Q: What does r²SCAN ΔSCF on r²SCAN+rVV10 geometries give for a surface Co atom (bonded to 9 Co, and to F of the adsorbate; 0.1 Å above the adsorbate-free surface's top heavy atom; one of 6 alike) beside intact adsorbed WF6 on pristine Co(0001) (adsorbate coverage of 1.19 per nm²) (remark: its lab check passed, but had no case like this; partly dissociated, with a bond stretched by over 18%; its calibration, in a metal, may not carry over; about the mean of a spin-split line)?
A: The core-level Co 2p3/2 binding energy (from the Fermi level, calibrated to one measured line) is 778.31 eV.